DFT results

[TeF2(OH)3]⁻ dissolved in water, square-pyramidal coordination, total spin zero by B3LYP-D4/C-PCM with 12 explicit outer waters -> mean bond length from Te to F 2.245 Å, mean bond length from Te to hydroxide 1.997 Å, number of hydrogen bonds donated to the outer waters 3, number of hydrogen bonds accepted from the outer waters 7